At the harmonic transition-state theory on r2SCAN+rVV10//rev-vdW-DF2 level, the surface reaction CH3CH2I_ads → CH2CH2I_ads + H_ads on Mo(110) with 1.8 × 10¹⁴ cm⁻² of preadsorbed CH2CHCHCH2 (1.12 nm² cell) (remark: the same calculation in rev-vdW-DF2 missed its lab check on clean surfaces' barriers; the layer has a lower arrangement that the search missed; the saddle is mainly another motion than the bond's breaking; further bonds break past the saddle) shows a log10 of the forward rate constant in s⁻¹ (200 °C) of 12.5, a log10 of the forward rate constant in s⁻¹ (300 °C) of 12.6 and a log10 of the forward rate constant in s⁻¹ (400 °C) of 12.7.

At the harmonic transition-state theory on optB88-vdW//rev-vdW-DF2 level, the reaction SiIOCH(CH3)2* → SiOCH(CH3)2* + I* on Si/Ti-terminated Ti5Si3(0001) (remark: the same calculation in rev-vdW-DF2 missed its lab check on barriers; the program warned about an electronic state) shows a log10 of the forward rate constant in s⁻¹ (200 °C) of 3.6, a log10 of the forward rate constant in s⁻¹ (300 °C) of 5.2, a log10 of the forward rate constant in s⁻¹ (400 °C) of 6.3 and a log10 of the backward rate constant in s⁻¹ (300 °C, per site at unit coverages) of -1.7.

According to harmonic transition-state theory on rev-vdW-DF2, the reaction Ir(EtCp)(chd)* + O* → Ir(chd)* + cyclo[C(CH2CH3)(O)CHCHCHCH]* on Ir(211) precovered with 7.7 O per nm² (1.82 nm² cell, chd: 1,3-cyclohexadiene) (remark: this method missed its lab check on clean surfaces' barriers; an adsorbate's ring lies on the surface, and has nearly left its metal; the path may rise further; only an estimate, as no saddle converged; may be too fast, as any rise to the separated fragments isn't counted) has a log10 of the forward rate constant in s⁻¹ (200 °C, per site at unit coverages) of -13.5, a log10 of the forward rate constant in s⁻¹ (300 °C, per site at unit coverages) of -8.5 and a log10 of the forward rate constant in s⁻¹ (400 °C, per site at unit coverages) of -5.0.

At the harmonic transition-state theory on r2SCAN+rVV10//rev-vdW-DF2 level, the reaction Hf(N(CH3)2)3(NH2)* + H* → Hf(N(CH3)2)2(NH2)* + HN(CH3)2* on Hf/N-terminated HfN(100) (remark: the same calculation in rev-vdW-DF2 missed its lab check on barriers; a much lower path may exist) shows a log10 of the forward rate constant in s⁻¹ (200 °C, per site at unit coverages) of -15.2, a log10 of the forward rate constant in s⁻¹ (300 °C, per site at unit coverages) of -10.2, a log10 of the forward rate constant in s⁻¹ (400 °C, per site at unit coverages) of -6.7 and a log10 of the backward rate constant in s⁻¹ (300 °C, per site at unit coverages) of 2.4.

According to harmonic transition-state theory on r2SCAN+rVV10//rev-vdW-DF2, the reaction chd* → cyclo[CH2CHCHCHCHCH]* + H* on Ru(0001) precovered with 3.1 Me-amd per nm² (1.59 nm² cell, Me-amd: N,N'-dimethylacetamidinate, chd: 1,3-cyclohexadiene) (remark: the same calculation in rev-vdW-DF2 missed its lab check on clean surfaces' barriers; may be too fast, as any rise to the separated fragments isn't counted) has a log10 of the forward rate constant in s⁻¹ (200 °C) of 9.5, a log10 of the forward rate constant in s⁻¹ (300 °C) of 9.5 and a log10 of the forward rate constant in s⁻¹ (400 °C) of 9.6.

At the harmonic transition-state theory on rev-vdW-DF2 level, the reaction NH2* + O* → NH* + OH* on Al-terminated Ni2Al3(10-11) (remark: this method missed its lab check on barriers) shows a log10 of the forward rate constant in s⁻¹ (200 °C, per site at unit coverages) of 1.6, a log10 of the forward rate constant in s⁻¹ (300 °C, per site at unit coverages) of 3.5, a log10 of the forward rate constant in s⁻¹ (400 °C, per site at unit coverages) of 4.9 and a log10 of the backward rate constant in s⁻¹ (300 °C, per site at unit coverages) of 9.3.

At the harmonic transition-state theory on r2SCAN+rVV10//rev-vdW-DF2 level, the reaction Rh(acac)(cod)* → Rh(acac)* + cod* on Rh(111) precovered with 5.7 CO per nm² (1.57 nm² cell, acac: acetylacetonate, cod: 1,5-cyclooctadiene) (remark: the same calculation in rev-vdW-DF2 missed its lab check on clean surfaces' barriers; only an estimate, as no saddle converged; the slab's lower magnetic state isn't used; may be too fast, as any rise to the separated fragments isn't counted) shows a log10 of the forward rate constant in s⁻¹ (200 °C) of -13.5, a log10 of the forward rate constant in s⁻¹ (300 °C) of -8.6, a log10 of the forward rate constant in s⁻¹ (400 °C) of -5.2 and a log10 of the reaction probability per collision from the gas (300 °C, if the layer doesn't block it) of 0.0.

According to harmonic transition-state theory on rev-vdW-DF2, the reaction AlH2(iPr-amd)* → AlH(iPr-amd)* + H* on Co(0001) (iPr-amd: N,N'-diisopropylacetamidinate) (remark: this method missed its lab check on barriers) has a log10 of the forward rate constant in s⁻¹ (200 °C) of 12.6, a log10 of the forward rate constant in s⁻¹ (300 °C) of 12.6, a log10 of the forward rate constant in s⁻¹ (400 °C) of 12.6 and a log10 of the backward rate constant in s⁻¹ (300 °C, per site at unit coverages) of 13.1.

According to harmonic transition-state theory on RPBE//rev-vdW-DF2, the reaction H2* → 2 H* on Al-terminated RuAl(100) precovered with 3.7 N(CH3)2 per nm² (1.07 nm² cell) (remark: the layer rearranges into a lower form than its reference; the layer has a lower arrangement that the search missed; counts from the reactant's rearranged layer) has a log10 of the forward rate constant in s⁻¹ (200 °C) of -1.6, a log10 of the forward rate constant in s⁻¹ (300 °C) of 0.3 and a log10 of the forward rate constant in s⁻¹ (400 °C) of 1.6.

According to harmonic transition-state theory on r2SCAN+rVV10//rev-vdW-DF2, *CoH(PF3)4 + *H → *Co(PF3)4 + *H2 on the mixed Co/Si-terminated CoSi2(110) surface (remark: the same calculation in rev-vdW-DF2 missed its lab check on barriers) has a log10 of the forward rate constant in s⁻¹ (200 °C, per site at unit coverages) of 4.6, a log10 of the forward rate constant in s⁻¹ (300 °C, per site at unit coverages) of 6.2, a log10 of the forward rate constant in s⁻¹ (400 °C, per site at unit coverages) of 7.4 and a log10 of the backward rate constant in s⁻¹ (300 °C, per site at unit coverages) of 10.9.

According to harmonic transition-state theory on RPBE//rev-vdW-DF2, the reaction SiHCl3* → SiCl3* + H* on Si-terminated tetragonal WSi2(112) precovered with 12.9 O per nm² (1.24 nm² cell) (remark: the surface itself rearranges; may include a further rebuilding of the surface; the reactant is unbound in this method, so this means little) has a log10 of the forward rate constant in s⁻¹ (200 °C) of -3.2, a log10 of the forward rate constant in s⁻¹ (300 °C) of -0.4 and a log10 of the forward rate constant in s⁻¹ (400 °C) of 1.5.

According to harmonic transition-state theory on RPBE//rev-vdW-DF2, the reaction SiH3Cl* → SiH3* + Cl* on Si-terminated C54-TiSi2(111) precovered with 4.4 CH3CH(CH3)O per nm² (1.36 nm² cell) (remark: the surface itself rearranges; the layer rearranges into a lower form than its reference; an adsorbed state may be short-lived; the layer has a lower arrangement that the search missed; the saddle has no imaginary mode on a rigid slab; counts from the reactant's rearranged layer; the top may be too high, as its layer is in a higher form than the reactant's; the search may have missed a lower arrangement of the layer; further bonds break past the saddle) has a log10 of the forward rate constant in s⁻¹ (200 °C) of -6.4, a log10 of the forward rate constant in s⁻¹ (300 °C) of -3.6 and a log10 of the forward rate constant in s⁻¹ (400 °C) of -1.6.

According to harmonic transition-state theory on rev-vdW-DF2, the elementary step CH3NC(CH3)NCH2* + * → CH3NC(CH3)NCH* + H* on Cu(111) (remark: this method missed its lab check on barriers) has a log10 of the forward rate constant in s⁻¹ (200 °C) of 2.6, a log10 of the forward rate constant in s⁻¹ (300 °C) of 4.5, a log10 of the forward rate constant in s⁻¹ (400 °C) of 5.8, a log10 of the backward rate constant in s⁻¹ (300 °C, per site at unit coverages) of 8.0 and a log10 of the reaction probability per collision from the gas (300 °C) of -1.0.

According to harmonic transition-state theory on rev-vdW-DF2, the elementary step SiClF2* → SiF2* + Cl* on the Si-terminated (210) surface of HfSi (cell with b < c < a) (remark: this method missed its lab check on barriers) has a log10 of the forward rate constant in s⁻¹ (200 °C) of 12.1, a log10 of the forward rate constant in s⁻¹ (300 °C) of 12.2, a log10 of the forward rate constant in s⁻¹ (400 °C) of 12.3 and a log10 of the backward rate constant in s⁻¹ (300 °C, per site at unit coverages) of 11.3.

At the harmonic transition-state theory on RPBE//rev-vdW-DF2 level, the dissociation of Al(CH3)2Cl* into Al(CH3)Cl* and CH3* on the Al/Ni-terminated NiAl(110) surface precovered with 22.4 Ni atoms per nm² (0.94 nm² cell) (remark: the surface itself rearranges; the program warned about an electronic state; the layer rearranges into a higher form than its reference, and a lower one may exist; may be too fast, as any rise to the separated fragments isn't counted) shows a log10 of the forward rate constant in s⁻¹ (200 °C) of 4.8, a log10 of the forward rate constant in s⁻¹ (300 °C) of 6.2 and a log10 of the forward rate constant in s⁻¹ (400 °C) of 7.1.

At the harmonic transition-state theory on r2SCAN+rVV10//rev-vdW-DF2 level, nitrogen loss from adsorbed CH2N (CH2N* → CH2* + N*) on the Ni/Si-terminated NiSi(010) slab with bulk axes b < a < c (remark: the same calculation in rev-vdW-DF2 missed its lab check on barriers) shows a log10 of the forward rate constant in s⁻¹ (200 °C) of 0.0, a log10 of the forward rate constant in s⁻¹ (300 °C) of 2.4, a log10 of the forward rate constant in s⁻¹ (400 °C) of 4.1 and a log10 of the backward rate constant in s⁻¹ (300 °C, per site at unit coverages) of -7.4.

According to harmonic transition-state theory on r2SCAN+rVV10//rev-vdW-DF2, the reaction Al(CH3)3* → Al(CH3)2* + CH3* on Al-terminated D023-ZrAl3(110) (remark: the same calculation in rev-vdW-DF2 missed its lab check on barriers; it probably has a faster way to split; further bonds break past the saddle) has a log10 of the forward rate constant in s⁻¹ (200 °C) of 12.3, a log10 of the forward rate constant in s⁻¹ (300 °C) of 12.4, a log10 of the forward rate constant in s⁻¹ (400 °C) of 12.5, a log10 of the backward rate constant in s⁻¹ (300 °C, per site at unit coverages) of 12.3 and a log10 of the reaction probability per collision from the gas (300 °C) of 0.0.

At the harmonic transition-state theory on r2SCAN+rVV10//rev-vdW-DF2 level, the reaction cyclo[CH2CH2CH2CH2CHCH]* → cyclo[CH2CH2CH2CHCHCH]* + H* on Si-terminated hexagonal MoSi2(10-11) (remark: the same calculation in rev-vdW-DF2 missed its lab check on barriers) shows a log10 of the forward rate constant in s⁻¹ (200 °C) of -1.9, a log10 of the forward rate constant in s⁻¹ (300 °C) of 0.7, a log10 of the forward rate constant in s⁻¹ (400 °C) of 2.6, a log10 of the backward rate constant in s⁻¹ (300 °C, per site at unit coverages) of 3.9 and a log10 of the reaction probability per collision from the gas (300 °C) of -3.5.

At the harmonic transition-state theory on r2SCAN+rVV10//rev-vdW-DF2 level, the reaction Ti(NH3)CpCl* → Ti(NH2)CpCl* + H* on N/Ti-terminated TiN(100) (remark: the same calculation in rev-vdW-DF2 missed its lab check on barriers) shows a log10 of the forward rate constant in s⁻¹ (200 °C) of 8.9, a log10 of the forward rate constant in s⁻¹ (300 °C) of 9.5, a log10 of the forward rate constant in s⁻¹ (400 °C) of 9.9 and a log10 of the backward rate constant in s⁻¹ (300 °C, per site at unit coverages) of 2.2.

According to harmonic transition-state theory on rev-vdW-DF2, the surface reaction CH2C(CH2)NH2* → CH2C(CH2)NH* + H* over η2-CuAl(001) (Al/Cu termination, b < c < a setting) (remark: this method missed its lab check on barriers) has a log10 of the forward rate constant in s⁻¹ (200 °C) of 2.9, a log10 of the forward rate constant in s⁻¹ (300 °C) of 4.6, a log10 of the forward rate constant in s⁻¹ (400 °C) of 5.8 and a log10 of the backward rate constant in s⁻¹ (300 °C, per site at unit coverages) of 0.6.

According to harmonic transition-state theory on r2SCAN+rVV10//rev-vdW-DF2, hydrogen loss from adsorbed cyclo[CH2CH2CH2CH2CH2CH2CHCH] forming cyclo[CH2CH2CH2CHCH2CH2CHCH]* and H* on Al/Cu-terminated θ-CuAl2(101) (remark: the same calculation in rev-vdW-DF2 missed its lab check on barriers) has a log10 of the forward rate constant in s⁻¹ (200 °C) of -2.9, a log10 of the forward rate constant in s⁻¹ (300 °C) of -0.2, a log10 of the forward rate constant in s⁻¹ (400 °C) of 1.7, a log10 of the backward rate constant in s⁻¹ (300 °C, per site at unit coverages) of -0.3 and a log10 of the reaction probability per collision from the gas (300 °C) of -10.4.

At the harmonic transition-state theory on rev-vdW-DF2 level, the surface reaction Si2Cl6(a) → SiCl2SiCl3(a) + Cl(a) on the Si termination of NiSi2(111) in the presence of 15.6 preadsorbed Si atoms per nm² (1.15 nm² cell) (remark: this method missed its lab check on clean surfaces' barriers; may be too fast, as any rise to the separated fragments isn't counted) shows a log10 of the forward rate constant in s⁻¹ (200 °C) of 6.5, a log10 of the forward rate constant in s⁻¹ (300 °C) of 7.5, a log10 of the forward rate constant in s⁻¹ (400 °C) of 8.2 and a log10 of the reaction probability per collision from the gas (300 °C) of -6.0.

According to harmonic transition-state theory on r2SCAN+rVV10//rev-vdW-DF2, the reaction SiCH3* → CH3* + Si* on Ni-terminated δ-Ni2Si(100) (axes b < a < c) precovered with 2.9 PF3 per nm² (1.05 nm² cell) (remark: the same calculation in rev-vdW-DF2 missed its lab check on clean surfaces' barriers) has a log10 of the forward rate constant in s⁻¹ (200 °C) of -1.4, a log10 of the forward rate constant in s⁻¹ (300 °C) of 1.2, a log10 of the forward rate constant in s⁻¹ (400 °C) of 3.0 and a log10 of the backward rate constant in s⁻¹ (300 °C, per site at unit coverages) of 4.7.

According to harmonic transition-state theory on r2SCAN+rVV10//rev-vdW-DF2, the elementary step HCN* + * → CH* + N* on Pt(111) (remark: the same calculation in rev-vdW-DF2 missed its lab check on barriers) has a log10 of the forward rate constant in s⁻¹ (200 °C) of -1.1, a log10 of the forward rate constant in s⁻¹ (300 °C) of 1.3, a log10 of the forward rate constant in s⁻¹ (400 °C) of 3.0, a log10 of the backward rate constant in s⁻¹ (300 °C, per site at unit coverages) of -4.7 and a log10 of the reaction probability per collision from the gas (300 °C) of -3.7.

At the harmonic transition-state theory on RPBE//rev-vdW-DF2 level, the reaction AlI3* → AlI2* + I* on Al/Ir-terminated IrAl(110) precovered with 2.9 CH2CHCH2 per nm² (1.02 nm² cell) (remark: the saddle has no imaginary mode on a rigid slab; may be too fast, as any rise to the separated fragments isn't counted) shows a log10 of the forward rate constant in s⁻¹ (200 °C) of 8.4, a log10 of the forward rate constant in s⁻¹ (300 °C) of 9.2, a log10 of the forward rate constant in s⁻¹ (400 °C) of 9.7 and a log10 of the reaction probability per collision from the gas (300 °C, if the layer doesn't block it) of -3.7.

According to harmonic transition-state theory on optB88-vdW//rev-vdW-DF2, the surface reaction SiBrI* → SiI* + Br* over ZrSi2(021), Si-terminated, axes c < a < b (remark: the same calculation in rev-vdW-DF2 missed its lab check on barriers) has a log10 of the forward rate constant in s⁻¹ (200 °C) of 10.7, a log10 of the forward rate constant in s⁻¹ (300 °C) of 11.0, a log10 of the forward rate constant in s⁻¹ (400 °C) of 11.2 and a log10 of the backward rate constant in s⁻¹ (300 °C, per site at unit coverages) of 3.4.